Simulation summary

Within rev-vdW-DF2, the reaction Al(N(CH3)2)3* → Al(N(CH3)2)2* + N(CH3)2* on Al/Sc-terminated Al3Sc(111) precovered with 10.3 Sc per nm² (2.03 nm² cell) (remark: the surface itself rearranges) is found to have a Al-N distance in the transition state (breaking bond) of 2.67 Å, a magnitude of the transition state's imaginary frequency (rigid slab) of 125 cm-1, a net Bader charge on the adsorbate in the transition state of -1.89 e and a zero-point correction to the forward barrier of -0.03 eV.